Computed values

## Na3CmI6 in C2, No. 5
r²SCAN+rVV10 results
m* of holes at 2° from the normal to (001): 0.91 m_0
effective hole mass along a direction 2° from the a axis: 2.0 m_0
hole effective mass along [010]: 2.2 m_0

## BaPuTiO6 in P-31c
r2SCAN meta-GGA results
effective mass of holes in the a–b plane: 3.5 m_0
m_h* along c: 10 m_0

## potassium lanthanum actinium selenide (K3La2AcSe6) in C2/m, No. 12
r²SCAN+rVV10 results
hole effective mass along the a axis: 1.1 m_0
hole effective mass along [010]: 1.1 m_0
effective mass of holes along c*: 2.9 m_0

## barium terbium indium selenide (Ba2TbInSe5) in Cmc2_1, No. 36
r²SCAN+rVV10 results
hole effective mass along [010]: 0.46 m_0
hole effective mass along the a axis: 2.3 m_0
m_h* along c: 2.4 m_0

## cesium zinc telluride (Cs2ZnTe2) in Ibam, No. 72
r²SCAN+rVV10 results
hole effective mass along the a axis: 0.98 m_0
m_h* along c: 1.2 m_0
hole effective mass along [010]: 21 m_0

## C16H10CdN6S2 in P-1, No. 2
r²SCAN+rVV10 results
hole mass 12° off the c-axis: 7.3 m_0
effective hole mass along a direction tilted 12° from the normal to the b–c plane: 14 m_0

## SrMnF4 in Cmcm
r²SCAN+U results
m_h* along c: 4.5 m_0

## calcium niobium oxide (Ca4Nb2O9) in P2_1/c, No. 14
r2SCAN meta-GGA results
hole effective mass along [010]: 14 m_0
hole effective mass along the a axis: 16 m_0

## Pr2SiO4Te in Pbcm
r2SCAN meta-GGA results
hole effective mass along [010]: 0.40 m_0
m_h* along c: 5.3 m_0
hole effective mass along the a axis: 11 m_0

## BaCuAsS3 in Pbam, No. 55
r2SCAN meta-GGA results
hole effective mass along [010]: 1.1 m_0
m_h* along c: 5.2 m_0
hole effective mass along the a axis: 9.2 m_0

## silver platinum plutonium oxide (AgPtPuO6) in P-31c, No. 163
r2SCAN meta-GGA results
effective mass of holes in the a–b plane: 2.1 m_0
m_h* along c: 1.2 m_0

## PdSO3 in P2_1/m, No. 11
r²SCAN+rVV10 results
effective mass of holes in a direction inclined at 16° to [10−1]: 2.7 m_0
hole effective mass along [010]: 3.7 m_0
effective hole mass along a direction tilted 20° from the normal to the b–c plane: 4.8 m_0

## CaMgSc4O8 in R3m
r2SCAN meta-GGA results
effective mass of holes in the a–b plane: 4.7 m_0
m_h* along c: 1.5 m_0

## orthorhombic perovskite MgTiO3 in Pnma
r2SCAN meta-GGA results
hole effective mass along [010]: 0.44 m_0
m_h* along c: 2.1 m_0
hole effective mass along the a axis: 4.5 m_0

## barium lead sulfide (BaPb3S4) in Cmmm, No. 65
r²SCAN+rVV10 results
m_h* along c: 0.19 m_0
hole effective mass along the a axis: 0.20 m_0
hole effective mass along [010]: 0.21 m_0

## Tl3OF in P2_1/m, No. 11
r²SCAN+rVV10 results
hole mass 9° off the c-axis: 0.32 m_0
effective hole mass along a direction tilted 9° from the normal to the b–c plane: 1.0 m_0
hole effective mass along [010]: 2.6 m_0

## potassium sodium thallium arsenide (K2NaTlAs2) in Ibam, No. 72
r²SCAN+rVV10 results
hole effective mass along the a axis: 0.47 m_0
m_h* along c: 0.89 m_0

## GdS2Br2 in P-1, No. 2
r²SCAN+rVV10 results
hole mass 25° off the c-axis: 21 m_0
effective hole mass along a direction tilted 26° from the normal to the b–c plane: 32 m_0
effective mass of holes at 25° to the b-axis: 44 m_0

## CdCo2F6 in P-31m
r²SCAN+U results
effective mass of holes in the a–b plane: 9.9 m_0

## Mg2TeS4 in Fdd2, No. 43
r2SCAN meta-GGA results
m_h* along c: 0.69 m_0
hole effective mass along [010]: 1.2 m_0
hole effective mass along the a axis: 1.4 m_0

## Rb3Ge2TaO8 in P-3m1, No. 164
r2SCAN meta-GGA results
effective mass of holes in the a–b plane: 4.7 m_0
m_h* along c: 3.0 m_0

## C13H13BrO3 in Cc, No. 9
r²SCAN+rVV10 results
effective mass of holes in a direction inclined at 9° to [10−1]: 16 m_0
effective mass of holes in a direction inclined at 13° to [101]: 21 m_0
hole effective mass along [010]: 22 m_0

## intermetallic Zr2FePdBi2 in I-42d, No. 122
r2SCAN meta-GGA results
effective mass of holes in the a–b plane: 1.3 m_0
m_h* along c: 9.2 m_0

## C8H18BrNO2SZn in P-1, No. 2
r²SCAN+rVV10 results
effective hole mass along a direction 19° from the a axis: 6.0 m_0
effective mass of holes in a direction inclined at 14° to [110]: 10 m_0
m* of holes at 11° from the normal to (001): 47 m_0